| Formula | Symmetry | Theory | Volume [Å3/atom] |
|---|---|---|---|
| Ir$_4$Ag$_2$Rh | Cmcm | DFT-PBEsol | 15 |